Calculated properties

When a gallium-on-neodymium antisite defect in rhombohedral neodymium gallium borate (R32) (in the growth limit that most favours this defect) is calculated with r2SCAN with HSE06 band edges (remark: further charges may be stable), the defect formation energy E^f for a mid-gap Fermi level is 1.38 eV. When Pb on Bi's site in bismuthinite (Bi2S3) (Pnma) (site 4c at 0.01 0.25 0.17, in the growth that favours it most) is calculated with r2SCAN+rVV10 with HSE06 band edges (remark: further charges may be stable), the defect formation energy E^f for a mid-gap Fermi level is 0.29 eV.